{"compound": "anion-substituted wurtzite AlN with 2.08 C and 2.08 O atoms per 100 anion sites", "system": "stress-free, Al48CN46O cell, uniform polarization reversal through the layered hexagonal structure", "method": "r2SCAN+rVV10", "remark": "this method missed its lab check; real films switch at far lower fields", "intrinsic coercive field from the path's steepest slope (forward) [MV/cm]": 30.9, "intrinsic coercive field from the path's steepest slope (backward) [MV/cm]": 30.9}
{"compound": "monoclinic HfO2", "space_group": "P21/c", "system": "Ti on Hf's site next to Zr on Hf's site, charge -1, spin 1/2, about C1 symmetry", "method": "r2SCAN on HSE06 geometries", "net spin on all the Hf atoms [electrons]": 0.03, "net spin on all the O atoms [electrons]": 0.08, "net spin on all the Ti atoms [electrons]": 0.88, "net spin on all the Zr atoms [electrons]": 0.01}
{"compound": "carbon", "space_group": "Fd-3m, #227", "system": "Sn–vacancy complex (SnC–VC), net spin 1 μB at charge -1 and 0 μB at charge -2", "method": "DFT-r2SCAN", "mass-weighted displacement ΔQ between the charge states (-1/-2) [amu^½ Å]": 0.12, "largest displacement of an atom between the charge states (-1/-2) [Å]": 0.01}
{"compound": "clean (10-10) surface of AlN", "system": "reaction B(C2H5)3(g) → B(C2H5)2* + C2H5* (dissociative adsorption; B(C2H5)2 goes to the N atom and C2H5 to the Al atom) at two bonded surface atoms (bare Al and bare N), 1.23 nm² cell", "method": "r2SCAN+rVV10", "remark": "so low a frequency is only rough", "lower bound on the transition state's imaginary frequency [cm-1]": 144}
{"compound": "cubic boron nitride", "system": "C–O complex (CB–ON), charge -1, Cs symmetry", "method": "RPBE at r2SCAN's lattice", "mean distance from C to 2 N neighbours (for the defect's C) [Å]": 1.441, "mean distance from O to 2 B neighbours (for the defect's O) [Å]": 1.461}
{"compound": "titanium disilicide", "space_group": "Cmcm, #63", "system": "C diffusing interstitially, at the highest saddle for diffusion in three dimensions, C next to 3 Si and 2 Ti", "method": "DFT-r2SCAN", "shortest C-Si distance [Å]": 1.81, "shortest C-Ti distance [Å]": 2.13, "distance of C from the nearest ideal Si site [Å]": 1.24, "length of C's hop [Å]": 1.80}
{"compound": "antiparallel bilayer of MoGe2N4 with its upper layer shifted 5/12 of the cell's long diagonal from AbBcBbA AcCbCcA stacking", "system": "sites lettered from the bottom, anions in capitals, AbBcBbA BaAcAaB is at 1/3", "method": "r2SCAN+rVV10", "remark": "not checked against measurements", "energy relative to AbBcBbA BaAcAaB stacking [meV per unit cell]": 17.32, "interlayer spacing between the facing atomic planes [Å]": 2.824}
{"compound": "non-crystalline InGaZnO₄ with OH, rearranged, then with added HCl at an areal density of 3.4 nm⁻²", "system": "recoil ejection of ZnCl from the surface, kick along the outward normal to the group ZnCl as a whole, which has 2 Zn-O bonds to the surface and whose Zn lies 1.08 Å below the highest atom, 1.16 nm² cell at 0 K, one trajectory after a recoil of 5.227 eV", "method": "r2SCAN molecular dynamics", "remark": "may be off, as the trajectory didn't conserve energy well; a learned potential made the glass", "gain in potential energy (at 16.3 fs) [eV]": 0.53, "gain in potential energy (at 34.3 fs) [eV]": 1.52, "gain in potential energy (at 56.8 fs) [eV]": 2.38, "gain in potential energy (at 85.3 fs) [eV]": 2.95, "gain in potential energy (at 121.3 fs) [eV]": 3.07, "gain in potential energy (at 167.8 fs) [eV]": 3.13}
{"compound": "MoO2(acac)2 adsorbed on Mo(110) precovered with 4.6 H per nm²", "system": "1.75 nm² cell, acac: acetylacetonate", "method": "optB88-vdW//rev-vdW-DF2", "remark": "the same calculation in rev-vdW-DF2 missed its lab check on clean surfaces; an adsorbed state may be short-lived", "change in adsorption energy from the clean surface (positive if weaker) [eV]": 0.04}
{"compound": "hydroxylated α-Al₂O₃(0001) surface with 15.3 bridging OH groups per nm²", "system": "Cl atom (in Cl2Si; bonded to Si; accepting an H bond from O; Cl-Si 2.23 Å) of the adsorbed product of the step O-H* + O-SiCl3* → (O)2SiCl2* + HCl (earlier: SiCl4 binds at O-H and loses Cl as HCl), coverage 0.73 per nm²", "method": "HSE06 ΔSCF on r2SCAN+rVV10 geometries", "remark": "not checked against measurements; the product may have lower forms", "core-level Cl 2p3/2 binding-energy shift (relative to Cl bonded to Si in gaseous SiCl4) [eV]": -4.13}
{"compound": "hydroxylated (001) face of anatase-phase TiO₂ bearing 4.7 terminal OH groups per square nanometer", "system": "F atom (bonded to Cl, and to Ti of the surface) of intact adsorbed ClF3, coverage 0.78 per nm²", "method": "PBEsol ΔSCF on r2SCAN+rVV10 geometries", "remark": "its lab check passed, but had no case like this; the real surface's full reconstruction is left out; partly dissociated, with a bond stretched by over 18%; less sure, as electrons probably drifted into a level that the hole pulls down", "core-level F 1s binding energy (from the vacuum level of the adsorbate-free surface, calibrated to one measured line) [eV]": 691.45}
{"compound": "α-cristobalite SiO₂(101) surface with 4.9 single silanol groups/nm²", "system": "reaction O-Si(OEt)3* + NH2 → O-Si(OEt)2(OCHMe)* + NH3 (hydrogen abstraction by a radical; following O-H* + Si(OEt)4 → O-Si(OEt)3* + EtOH; the grafted Si is bonded to one O of the surface), 1.63 nm² cell", "method": "HSE06-D3(BJ)//r2SCAN+rVV10 with a ωB97M-V cluster correction", "remark": "not checked against measurements; no other adsorption site was searched", "adsorption energy before reaction (negative if bound) [eV]": -0.14}
{"compound": "amorphous In-Zn oxide (In:Zn = 1:2)", "system": "Zn atom (bonded to 4 O; 3.21 Å from the defect) at interstitial H (charge -1; as a hydroxyl; nearest metals Zn at 2.5 Å, In at 2.8 Å, Zn at 2.9 Å, Zn at 3.1 Å and In at 3.1 Å)", "method": "DFT-r2SCAN", "remark": "such values missed their lab check; a learned potential made the glass; it may ionize in a larger cell; metals trap two of the electrons, and in HSE06 such forms are almost never as stable as charge +1", "quadrupole coupling C_Q of ⁶⁷Zn [MHz]": -23.7, "field-gradient asymmetry η": 0.64}
{"compound": "PbZrO3", "space_group": "Pbam", "system": "K on Zr's site", "method": "DFT-r2SCAN", "remark": "a lower state may be missing", "unpaired electrons (charge 0)": 1}
{"compound": "Si(111), with one F on each top Si atom", "system": "etch step (*Si)SiF3 + Cl(g) → *Si• + SiClF3(g) (Cl• breaking the last Si-Si back bond; once the site has reacted with 2 F2), 1.15 nm² cell", "method": "HSE06-D3(BJ)//r2SCAN+rVV10 with a ωB97M-V cluster correction", "remark": "r2SCAN+rVV10 missed its lab check on barriers; an adsorbed atom starts beneath the surface; its electronic state is in doubt; semilocal DFT tends to lower or remove radicals' barriers", "activation barrier (from the adsorbed state) [eV]": 0.38}
{"compound": "Ge diffusion along the coincident-site Ru(0001)/TiN(111) heterointerface (Ti-terminated TiN)", "system": "matched at 16:13 surface cells, rotated by 13.9°, TiN strained by 0.3% and 0.3%", "method": "RPBE", "remark": "the same calculation in r2SCAN missed its lab check; an idealized interface", "migration barrier of the pair of substitutional Ge and a vacancy on Ru sites (along [2-1-10]) [eV]": 2.08, "migration barrier of the pair of substitutional Ge and a vacancy on Ru sites (along [01-10]) [eV]": 2.08}
{"compound": "an O vacancy holding one H in amorphous In-Al oxide (In:Al = 2:1)", "method": "DD-PBE0", "remark": "a learned potential made the glass; not checked against measurements", "standard deviation over sites of the reaction energy per H of filling the vacancy from H2 gas (charge 0 when empty and +1 when filled, Fermi level at the conduction band minimum) [eV]": 0.26, "standard deviation over sites of the reaction energy per H of filling the vacancy from H2 gas (charge +2 when empty and +1 when filled, Fermi level at the conduction band minimum) [eV]": 0.48}
{"compound": "hydroxylated m-ZrO₂(001) slab carrying 7.5 bridging OH groups per square nanometre", "system": "reaction O-H* + Ti(NMe2)4 → O-Ti(NMe2)3* + HNMe2 (first ligand exchange), 1.07 nm² cell", "method": "RPBE//r2SCAN+rVV10", "remark": "not checked against measurements; crowded by its periodic images", "adsorption energy before reaction (negative if bound) [eV]": 1.84}
{"compound": "interstitial hydrogen near the interfaces of a ZrO₂/SiO₂ bilayer dielectric on Si(001)", "system": "2.0 Å into the amorphous ZrO2 from interface 3, the second interface of SiO2 with ZrO2, bonded to 1 O at charge +1, bonded to 2 Zr at charge -1", "method": "HISS", "remark": "one site in one model; shallow levels aren't counted; its depth differs with its charge", "stable charge with the Fermi level at the VBM of Si [e]": 1, "stable charge with the Fermi level at the CBM of Si [e]": -1}
{"compound": "Al3Ir", "space_group": "P63/mmc", "system": "free-standing 0.21 nm thick (11-20) film, 1 atomic layer, 300 K, current along [0001]", "method": "RPBE on rescaled r2SCAN geometries", "remark": "not checked against measurements; partly reconstructed from the ideal cut", "ballistic conductance per width (Fermi level shifted by -0.2 eV) [G₀/nm]": 2.10, "ballistic conductance per width (Fermi level shifted by -0.1 eV) [G₀/nm]": 2.88, "ballistic conductance per width (Fermi level shifted by +0.1 eV) [G₀/nm]": 1.91, "ballistic conductance per width (Fermi level shifted by +0.2 eV) [G₀/nm]": 1.98}
{"compound": "amorphous oxide with a metal composition of In:Ga:Zn = 1:3:2", "system": "O atom (bonded to 1 In and 3 Ga at 1.89 to 2.21 Å), defect-free, quenched sample 6", "method": "r2SCAN with semicore states", "remark": "such values missed their lab check; a learned potential made the glass; the sign means little, as η is near 1", "quadrupole coupling C_Q of ¹⁷O [MHz]": 3.54}
{"compound": "Ir(111) surface with a 1/4 ML (2×2) oxygen overlayer in fcc hollow sites", "system": "C atom (bonded to 2 H, N and C; C-N 1.39 Å, C-C 1.51 Å) of intact adsorbed SiH3(NEt2), coverage 0.98 per nm²", "method": "PBEsol ΔSCF on r2SCAN+rVV10 geometries", "remark": "its lab check passed, but had no case like this; at best metastable, as a reacted form is lower", "core-level C 1s binding energy (from the Fermi level, calibrated to one measured line) [eV]": 284.88}
{"compound": "amorphous oxide with a metal composition of In:Ga:Zn = 3:2:1", "system": "O atom (neighbours Ga at 1.89 Å (which has 4 O), Ga at 1.90 Å (3 O), In at 2.14 Å (5 O), In at 2.45 Å (6 O); 2.51 Å from the defect) at an O vacancy holding one H (charge +1; as H on metal; the missing O was bonded to 2 In and 2 Ga; nearest metals Ga at 1.8 Å, Ga at 2.1 Å, In at 2.5 Å, In at 2.6 Å and In at 3.6 Å)", "method": "HSE06 ΔSCF on r2SCAN geometries", "remark": "not checked against measurements; a learned potential made the glass; without the cell's charged background, about 0.2 eV higher per unit of positive charge", "core-level O 1s binding-energy shift (relative to its element's mean in the defect-free film) [eV]": 0.91}
{"compound": "alpha-gallium mononitride", "system": "Ir substitutional on Ga (IrGa), charge +1, spin 1/2, about Cs symmetry, nucleus: Ga with 4 N at 1.94 to 1.99 Å, 3.25 Å from the atom with the most spin, mean of 2 alike", "method": "PBEsol on HSE06 geometries", "remark": "the isotropic part lacks core polarization", "isotropic ⁶⁹Ga hyperfine coupling a [MHz]": 56.0, "axial ⁶⁹Ga hyperfine coupling b (A∥ = a + 2b) [MHz]": 3.30}
{"compound": "reactant complex (RC) for the ligand-exchange reaction WHF₅ + BH₃ → WH₂F₄ + BH₂F in the gas phase", "system": "singlet", "method": "PW6B95-D3(BJ)//ωB97X-D3(BJ)", "remark": "not checked against measurements", "enthalpy at 298 K relative to the separated reactants [kJ/mol]": -117.7}
{"compound": "zinc-blende gallium monoarsenide", "space_group": "F-43m, #216", "system": "interstitial Si (Siᵢ), in the lowest form on its migration path", "method": "DFT-HSE06", "remark": "a rival form or path lies close; the same calculation in r2SCAN missed its lab check", "lowest principal value of the elastic dipole (positive if it expands the crystal) (charge 0) [eV]": 6.9, "middle principal value of the elastic dipole (positive if it expands the crystal) (charge 0) [eV]": 9.0, "highest principal value of the elastic dipole (positive if it expands the crystal) (charge 0) [eV]": 19.8}
{"compound": "solid Li(C17H35N4) (C17H35N4 has SMILES CCN(CC)CCN=C(C)C=C(C)[N-]CCN(CC)CC)", "system": "molecular crystal, space group P-1, 4 formula units per primitive cell", "method": "PBE0-D4//rev-vdW-DF2", "remark": "the same calculation in rev-vdW-DF2 missed its lab check on differences between like compounds", "static sublimation energy (no vibrations) [kJ/mol]": 111.0, "sublimation enthalpy at 298 K (estimated as the static energy minus 2RT) [kJ/mol]": 106.0, "D4 dispersion part of the static sublimation energy [kJ/mol]": 124.8}
{"compound": "outdiffusion of nitrogen at the ScSi(010) surface with Sc termination", "system": "axes c < a < b, the most weakly bound atom of an adsorbed layer of 10.3 N atoms/nm² (6 per cell), with the others left on the surface, from its most stable site 2.15 to 4.3 Å deep to that up to 2.15 Å deep", "method": "RPBE + harmonic transition-state theory on rescaled rev-vdW-DF2 geometries and vibrations", "remark": "not checked against measurements; a host atom moved far off its site", "log10 of the rate constant in s⁻¹ (200 °C)": 0.4, "log10 of the rate constant in s⁻¹ (300 °C)": 2.5, "log10 of the rate constant in s⁻¹ (400 °C)": 4.0}
{"compound": "bixbyite diindium trioxide", "system": "Mo–Si complex (MoIn–SiIn), charge +2, spin 1, on the In site with 6 O at a mean 2.19 Å and the In site with 6 O at a mean 2.19 Å, about C1 symmetry, nucleus: In with 6 O at 2.15 to 2.37 Å, 3.3 Å from the atom with the most spin", "method": "r2SCAN on HSE06 geometries", "remark": "the isotropic part lacks core polarization", "isotropic ¹¹⁵In hyperfine coupling a [MHz]": 243, "axial ¹¹⁵In hyperfine coupling b (A∥ = a + 2b) [MHz]": 1.56}
{"compound": "pristine (0001) facet of β-phase Si₃N₄", "system": "Cl atom (in Cl4Si2; bonded to Si) of reacted Si2Cl6 (split into Cl4Si2 (on N and Si) and 2 × Cl (on Si)), coverage 0.67 per nm²", "method": "PBEsol ΔSCF on r2SCAN+rVV10 geometries", "remark": "its lab check passed, but had no case like this; the surface is metastable, as it has a lower form; other products may be lower", "core-level Cl 2p3/2 binding energy (from the vacuum level of the adsorbate-free surface, calibrated to one measured line) [eV]": 205.62}
{"compound": "HfO₂(-111) (monoclinic, fluorinated surface, 18.3 F/nm²)", "system": "reaction Hf* + 4 F* + 4 Si(CH3)3(OCH3)(g) → Hf vacancy + Hf(OCH3)4(g) + 4 SiF(CH3)3(g) at a top Hf atom (originally bonded to 6 F; already out on the surface, 6.3 Å from its lattice site), in a rebuilt form of the surface, 1.31 nm² cell", "method": "r2SCAN+rVV10", "remark": "this method missed its lab check on which materials etch; the surface has many rebuilt forms, and lower ones may exist; the surface is metastable, as it has a lower form", "overall reaction energy per atom removed [eV]": 2.29}
{"compound": "Ga₂O₃ in the amorphous phase", "system": "Ga atom (bonded to 4 O; 3.76 Å from the defect) at an O vacancy (charge 0; the missing O was bonded to 3 Ga; nearest metals Ga at 1.6 Å, Ga at 1.6 Å, Ga at 2.7 Å, Ga at 3.1 Å and Ga at 3.6 Å)", "method": "LAK on r2SCAN geometries", "remark": "such values missed their lab check; a learned potential made the glass", "quadrupole coupling C_Q of ⁷¹Ga [MHz]": 22.0}